A neutral S atom on Si's site in clean Si(111)-2×2 adatom surface (in-plane supercell area 1.54 nm²) was studied in RPBE//r2SCAN+rVV10 (remark: r2SCAN+rVV10 missed its lab check; includes a rearrangement of the surface), where its energy of segregation from the sixth to the first (top) atomic layer at a site carrying an adatom, negative when favourable equals -1.50 eV, its segregation energy L6 → L1 (3-fold), negative = favourable equals -2.10 eV, its E(layer 2) − E(layer 6) equals -1.06 eV and its total-energy difference E_3rd layer − E_6th layer equals -0.80 eV.

gaseous CdS (name: cadmium monosulfide) was studied in binary-encounter-Bethe (BEB) theory on Hartree-Fock orbitals with an ωB97M-V threshold (remark: this method missed its lab check), where its peak electron-impact TICS equals 9.96 Å².